Simulation summary

GGA-PBE predicts that CsPb2Br2Cl3 (I4cm) has a formation energy from the elements of -1.3 eV per atom.